Computed values

compound	space group	functional	remark	formation energy per atom [eV/atom]
rhombohedral Pb6SnS7	R-3	DFT-PBE	doubtful: it includes the strain energy of another functional's geometry	-0.52
tetragonal BST 50/50	P4/mmm	DFT (r2SCAN)	doubtful: it includes the strain energy of another functional's geometry	-3.45